Calculated properties

formula, symmetry, case, functional, remark, ΔE_sub [eV]
trigonal Ga2O9Sr3Ta, "P-3m1, No. 164", "Si substituting for Ga, 1 in 4", HSE06, -, -5.06
monoclinic N6Sc3TaTi2, "C2/m, No. 12", "W substituting for Ti, 1 in 6", PBEsol, -, 3.09
hexagonal Ag3Cd3Mg2, "P-6m2, No. 187", "Ga substituting for Cd, 1 in 9", r2SCAN, doubtful, 0.09
Ag2SeO4, Fddd, "Li substituting for Ag, 1 in 8", LDA, doubtful: it includes the strain energy of another functional's geometry, -3.59
IrSF, R3m, "Sb substituting for S, 1 in 16", PBEsol, doubtful: it includes the strain energy of another functional's geometry, 1.87
tetragonal AgAuMg2, "P4/mmm, No. 123", "Cd substituting for Mg, 1 in 16", r2SCAN+SOC, -, 0.51
tetragonal In2NiTe4, "I-4, No. 82", "Pt substituting for Ni, 1 in 5", r2SCAN, "doubtful: the cells may be in different spin or electronic states, so their differences needn't come from the stated change", 0.02
hexagonal Co4CuNi, "P-6, No. 174", "Mn substituting for Cu, 1 in 6", vdW-DF2, doubtful: it includes the strain energy of another functional's geometry, -0.30